Simulation summary

With GGA-PBEsol, we obtain for Ir(B) Σ11 (113)/[11̄0] symmetric tilt grain boundary, fcc Ir host with B at the boundary (one solute atom per 0.86 nm²) (remark: only its sign in r2SCAN was checked against measurements) a Rice-Wang strengthening energy per solute atom (positive = strengthening, negative = embrittling), solute in its most stable site on either fracture surface of -0.84 eV.
With rev-vdW-DF2, we obtain for one Rh atom on a substrate-free 1H-TaS₂ single layer with an isolated S vacancy in the upper atomic plane of S (remark: the same calculation in r2SCAN+rVV10 missed its lab check) an E_ads at the most favorable site, referenced to the isolated atom, positive for binding of 5.52 eV, a transition-state energy for penetration relative to the free atom of -3.42 eV, a formation energy at the most stable site, referenced to bulk Rh of 0.59 eV, an energy relative to bulk Rh at the transition state for passing through of 2.70 eV, an energy change from an adatom on the pristine sheet to the most stable site of -0.86 eV and an energy at the through-sheet saddle point with respect to an adatom on the defect-free sheet of 1.24 eV.
Calculations on Al(CH₃CH(CH₂)CH₃)F* → Al(CH₃CH(CH₂)CH₃)* + F* on the Al-terminated γ-TiAl(110) surface with harmonic transition-state theory on rev-vdW-DF2 (remark: this method missed its lab check on barriers) yield a log10 k_fwd (s⁻¹) at 200 °C of 8.5, a log10 k_fwd (s⁻¹) at 300 °C of 9.2, a log10 k_fwd (s⁻¹) at 400 °C of 9.8 and a log10(k_rev/s⁻¹) at 300 °C, per site at unit coverages of 11.7.
With B3LYP-D4/C-PCM, we obtain for the solute Si(OSiH₃)₂(SiH₃)-SiH₃ in liquid H2O (before any attack on the bond shown by the dash) a d(Si–Si) for the bond to the leaving group of 2.352 Å.
With RPBE//rev-vdW-DF2, we obtain for decomposition of surface-bound Ru(cyclo-CH₂CHCHCHCHCH)(CO)₃ to adsorbed Ru(CO)₃ and adsorbed cyclo-CH₂CHCHCHCHCH on ruthenium (101̄5) (remark: this method puts whole depositions too far uphill) a ΔEr (each adsorbed species calculated separately) of -1.46 eV.
With HSE, we obtain for a F–vacancy defect pair (F_O–V_O) in baddeleyite-type HfO₂ (on the O site with 4 Hf neighbours at a mean 2.20 Å and the O site with 3 Hf neighbours at a mean 2.08 Å, net spin 1 μB at charge 0 and 0 μB at charge -1) (remark: such values missed their lab check) an E(q = 0, Req of q = -1) − E(q = 0, Req of q = 0) of 0.72 eV, a Huang–Rhys factor S for relaxation in charge state 0 from the geometry of charge state -1 of 19, an effective harmonic phonon energy of the q = 0 potential energy curve in the 0/-1 configuration coordinate diagram of 28 meV, an E(q = -1, Req of q = 0) − E(q = -1, Req of q = -1) of 0.62 eV, a Huang–Rhys factor S for relaxation in charge state -1 from the geometry of charge state 0 of 16 and an effective harmonic phonon energy of the q = -1 potential energy curve in the 0/-1 configuration coordinate diagram of 27 meV.
With DD-PBE0, we obtain for hydrogen interstitial (H_i) in low-density amorphous InGaZnO₄, density 4.75 g/cc (remark: a learned potential made the glass; not checked against measurements) a std. dev. among sites of the +1/-1 transition energy level (only hydride sites kept for q = -1) of 0.18 eV.
Calculations on the removal of C₂H₄ from gaseous WOCl₄(C₂H₄) to leave WOCl₄ with ωB97M-V//ωB97X-D3(BJ) (remark: not checked against measurements) yield a bond dissociation energy D_0 of 0.28 eV.